DFT results

RuCu (P-6m2) by PBEsol -> volume 12.7 Å³ per atom
Zr3CN2 (P-3m1) by MACE-MPA-0 (machine-learned potential) -> volume 12.5 Å³ per atom
tetragonal cesium tin cadmium iodide (Cs₂SnCdI₆) (No. 83) by PET-OMat-S (machine-learned potential) -> volume 46.2 Å³ per atom
orthorhombic TiSi₂O₆ (No. 21) by PBEsol -> volume 15.7 Å³ per atom
monoclinic beryllium gallium oxide (BeGa₂O₄) (No. 11), under biaxial strain of +3.6% in the (001) plane by WC -> volume 11.8 Å³ per atom
trigonal Hf₂CN (No. 164) by PBEsol -> volume 11.9 Å³ per atom
monoclinic hafnium tungsten oxide (HfW₃O₈) (No. 12) by PBEsol -> volume 11.4 Å³ per atom
rhombohedral SnZn₂SiO₆ (No. 146) by rigid-ion Morse (force field) -> volume 10.1 Å³ per atom